{"compound": "BeLiPt2", "space_group": "No. 225", "system": "(331) slab", "method": "DFT-PBEsol", "surface formation energy [J/m^2]": 2.06}
{"compound": "Nb2S5", "space_group": "No. 150", "system": "(11-20) slab", "method": "r2SCAN+D4", "surface formation energy [J/m^2]": 0.04}